Computed values

When corundum-type indium oxide [R-3c] is calculated with r²SCAN, the magnetic moment per atom is 0.00 μ_B/atom.
We ran r2SCAN+D4 on WMoS4 [P-6m2] and found that its volume is 18.2 Å³/atom.